First-principles data

Cu in Fm-3m, decohesion at a (111) layer of manganese atoms substituting for copper, 9.04 Mn atoms/nm² (1 per 2 primitive surface cells), charge-neutral supercell, cleaved between atomic layers 2.06 Å apart / r2SCAN+rVV10 on r2SCAN geometries (remark: not checked against measurements) / change in work of separation per Mn solute atom vs. the undoped crystal, without surface relaxation -0.02 eV / maximum traction under rigid separation (estimated at the r2SCAN peak-traction opening) 23.9 GPa / estimated change in peak cohesive stress (σ_max − σ_max,pure)/σ_max,pure at the r2SCAN peak-traction opening -0.8 %